isolated Li⁰–N⁰ atom pair, lowest state found, positive when the dipole vector (− to +) points toward N by scalar-relativistic r2SCAN -> dipole moment function μ(R) at R = 0.05 Å -0.09 D, dipole moment function μ(R) at R = 0.07 Å -0.19 D, dipole moment function μ(R) at R = 0.1 Å -0.39 D, dipole moment function μ(R) at R = 0.125 Å -0.56 D, dipole moment function μ(R) at R = 0.15 Å -0.74 D, dipole moment function μ(R) at R = 0.2 Å -1.07 D
gaseous Ga(C3H9As)I3 (C3H9As has SMILES C[As](C)C), from the crystal with space group P-1 by rev-vdW-DF2 -> net dipole moment 7.33 D, lowest harmonic frequency 24 cm⁻¹, average Ga–I bond length 2.545 Å, average Ga–As bond length 2.503 Å
gaseous IrMeCl3, name: trichloro(methyl)iridium by ωB97M-V without VV10//ωB97X-D3(BJ) -> magnitude of the dipole moment 1.65 D
isolated Cu⁰–Rb⁰ atom pair, lowest state found, positive when the dipole vector (− to +) points toward Rb by scalar-relativistic r2SCAN -> dipole moment function μ(R) at R = 0.6 Å 2.64 D, dipole moment function μ(R) at R = 0.7 Å 1.42 D, dipole moment function μ(R) at R = 0.8 Å 2.19 D, dipole moment function μ(R) at R = 0.9 Å 3.29 D, dipole moment function μ(R) at R = 1 Å 4.12 D, dipole moment function μ(R) at R = 1.1 Å 4.72 D